Calculated properties

SrInF5 (C2/c), (11-2) surface, ending in F over F and F; r2SCAN meta-GGA; γ_surf 0.42 J/m2